PtCu3Be4 in Im-3m, cubic, (100) facet; r2SCAN meta-GGA; surface energy σ 2.00 J m-2
ScNi3Cu2 in P63mc, hexagonal, (10-12) facet, nonmagnetic calculation; r2SCAN meta-GGA; surface energy σ 1.99 J m-2
PbSn3Nb4O12F4 in P2/c, monoclinic, (100) facet; r²SCAN+rVV10; surface energy σ 0.34 J m-2
KLi2P in Pmmn, orthorhombic, (011) facet; r2SCAN meta-GGA; surface energy σ 0.41 J m-2
Ga3P6N13 in R3m, rhombohedral, (12-32) facet; r2SCAN meta-GGA (remark: may be polar); surface energy σ 2.05 J m-2
Hg2Ta2O7 in Fd-3m, (211) surface; r2SCAN meta-GGA; surface energy σ 1.31 J m-2
La3SnO in Pm-3m, cubic, (111) facet; r²SCAN+rVV10; surface energy σ 1.12 J m-2
NbP in P63/mmc, (20-23) surface; r2SCAN meta-GGA; surface energy σ 1.18 J m-2
YbCN2 in R-3m, (01-15) surface; r2SCAN meta-GGA (remark: perhaps lowered by a distortion); surface energy σ 1.22 J m-2
Hf26N35 in C2/m, monoclinic, (001) facet; r2SCAN meta-GGA; surface energy σ 1.21 J m-2
SnWO4 in Pnma, (101) surface; r2SCAN meta-GGA; surface energy σ 0.12 J m-2
Ta4Nb4InSe3 in P4mm, (001) surface; r²SCAN+rVV10; surface energy σ 0.47 J m-2